Computed values

Within r²SCAN+SOC, the orthorhombic MoTa (110) surface (space group Pmmm) (d$_{slab}$ = 11.7 Å) is found to have a density of states N(E) averaged over approximately E$_{F}$ ± 0.2 eV of 0.705 states/eV per atom.

A neutral copper interstitial (Cu$_{i}$) in monoclinic BiCsO$_{2}$ (space group C2/c) (32-atom cell, chemical potentials of the pure elements) was studied in SOGGA11 (remark: doubtful: it includes the strain energy of another functional's geometry), where its energy of formation equals 3.27 eV.

Within LDA, a substitutional gold impurity at the yttrium site (Au$_{Y}$) (site 1 of 2) in cubic Y$_{2}$O$_{3}$ (space group Ia$\bar{3}$) (1 out of 16) is found to have a net spin magnetization integrated over the cell of 1.998 μB and a largest local magnetic moment (spin contribution) of 0.816 μB.

The (110) surface of Sc4NbCo5 (space group P4/mmm) (8.7 Å film) was studied in PBEsol, where its net magnetic moment μ equals 0.04 Bohr magnetons per atom.

Within HSE06, the rhombohedral InZnPS (11$\bar{2}$0) surface (space group R3m) (d$_{slab}$ = 4.0 Å) is found to have an EA of 3.18 eV.

The (100) surface of Ruddlesden-Popper Ba2SnO4 (space group I4/mmm) (8.3 Å film) was studied in MS1, where its IP equals 4.11 eV.

Mn substituting for Ni in CuNiIrS4 (space group Imma) (1 in 4) was studied in PBEsol, where its unit-cell edge length a equals 6.741 angstrom, its length of lattice vector b equals 6.931 angstrom, its length of lattice vector c equals 9.568 angstrom, its ⟨d$_{NN}$⟩ (dopant site, 6-fold coordination) equals 2.319 angstrom and its ΔV$_{atom}$/V$_{atom}$ equals 0.284 %.

Within r2SCAN, a substitutional magnesium impurity at the platinum site (Mg$_{Pt}$) in L10 PtCo (space group P4/mmm) (1 out of 16) is found to have a density of states N(E) averaged over approximately E$_{F}$ ± 0.4 eV of 0.834 states/eV per atom, a near-E$_{F}$ spin polarization of -65.73 %, a net spin magnetization integrated over the cell of 38.33 μB and a largest local magnetic moment (spin contribution) of 2.166 μB.